r2SCAN+D3(BJ)-ATM run on ordered In0.6Al0.4N in R-3m, no. 166 finished: calculated widest gap in the density of states around E_F = 1.988 eV, calculated HOMO-LUMO gap = 1.988 eV; vs measured: In0.6Al0.4N (alloy, P63mc): optical gap 2.3 eV (film, 298 K, apparent gap, high residual carrier concentration, optical transmittance)
EAM (force field) run on CoNi in P-3m1, no. 164 finished: cell volume per atom = 10.6 Å^3/atom